Simulation summary

CdMg3O4 [R-3m, rhombohedral]; r²SCAN; lattice parameter a: 3.049 Å; cell parameter along the c axis: 30.45 Å; density: 5.067 g/cm^3; average distance from each atom to its closest neighbor: 2.141 Å
RuPtNi4Si6 [Pmm2]; r²SCAN; lattice parameter a: 3.036 Å; b lattice parameter: 3.331 Å; cell parameter along the c axis: 14.48 Å; density: 7.930 g/cm^3; average distance from each atom to its closest neighbor: 2.337 Å
Co2WSi3 [P-4m2], +1.6% biaxial strain in the (001) plane; HSE; lattice parameter a: 3.893 Å; cell parameter along the c axis: 5.330 Å; density: 7.933 g/cm^3; average distance from each atom to its closest neighbor: 2.356 Å; shortest Si–X distance (X in the first shell): 2.349 Å; longest Si–X distance (X = first-shell neighbor): 2.369 Å
PdAuAl2 [P-3m1]; r²SCAN; lattice parameter a: 3.826 Å; cell parameter along the c axis: 5.490 Å; density: 8.528 g/cm^3; average distance from each atom to its closest neighbor: 2.578 Å; minimum pair distance r_min around Au sites: 2.648 Å